First-principles data

Crystal	Symmetry	Functional	G-modulus [GPa]	E [GPa]
GaGeSe3	No. 162	r2SCAN+rVV10	17	45